DFT results

[rSCAN] CaCu2SiS4 (space group I-42m): calculated min. direct gap = 2.309 eV
[DFT-PBEsol] AlVO4 (space group P2/c), P = 3 GPa: V/N = 9 Å³ per atom